Computed values

## diamond cubic elemental tin, Rh_Sn, 1 in 32
PBEsol+SOC results
remark: doubtful: it includes the strain energy of another functional's geometry
substitution energy: 0.97 eV

## monoclinic silicon(IV) selenide (SiSe2) in P21/c, monoclinic, Cl_Se (site 3 of 4), 1 in 32
MACE-MPA-0+D3(BJ) (machine-learned potential) results
substitution energy: -0.14 eV

## orthorhombic Cd6SSe2Te3 in Pmm2, orthorhombic, Cl_Se, 1 in 4
DFT (r2SCAN) results
substitution energy: 0.56 eV

## orthorhombic strontium tin oxide (SrSnO3) in C2221, orthorhombic, N_O (site 1 of 4), 1 in 24
r2SCAN+D3(BJ) results
substitution energy: 5.27 eV

## monoclinic In2MnZr2S6 in C2/m, monoclinic, Pb_In, 1 in 6
r2SCAN+rVV10 results
remark: not the ground state; doubtful: it includes the strain energy of another functional's geometry
substitution energy: 0.37 eV

## monoclinic YCrO4F in C2/m, monoclinic, Br_O (site 1 of 3), 1 in 16
r2SCAN+rVV10 results
substitution energy: 1.93 eV

## B8 aluminium phosphide, As_Al, 1 in 18
LAK results
remark: doubtful: it includes the strain energy of another functional's geometry
substitution energy: 2.08 eV

## delta-Pd2Al3, Ag_Pd, 1 in 18
vdW-DF-cx results
remark: doubtful: it includes the strain energy of another functional's geometry
substitution energy: 1.68 eV

## monoclinic InGaSTe in Pm, monoclinic, Cl_Te (4-fold site), 1 in 8
hybrid DFT (HSE06) results
remark: doubtful: it includes the strain energy of another functional's geometry
substitution energy: 0.43 eV

## cubic Zr3V3C in Fd-3m, cubic, Si_C, 1 in 4
PET-MAD-S 1.6 (machine-learned potential) results
substitution energy: 1.87 eV

## trigonal Hf6FeTe2 in P31m, trigonal, P_Te, 1 in 6
vdW-DF3-opt2 results
remark: doubtful: it includes the strain energy of another functional's geometry
substitution energy: -1.39 eV

## orthorhombic Ba2Mg4In3Ga in C222, orthorhombic, Sn_In (5-fold site), 1 in 9
hybrid DFT (HSE06) results
substitution energy: -0.76 eV